AlCu [Cmmm] was studied in GGA-PBEsol, where its crystal density equals 5.589 g cm⁻³, its mean nearest-neighbour (NN) spacing equals 2.499 Å, its lattice constant a equals 2.800 Å, its cell length b equals 4.641 Å, its cell parameter along the c axis equals 4.140 Å and its avg. NN distance at the Al site (14 neighbors) equals 2.777 Å. When AlCu (η, C2/m) is measured, the density is 5.31 g/cm³.
Within GW (G0W0 from LDA), 3C-carborundum (applied [001]–[110] shear of +3%) is found to have a calculated min. direct gap of 5.470 eV. Experiment gives unstrained SiC (3C, F-43m) a smallest direct gap of 6.0 eV (298 K).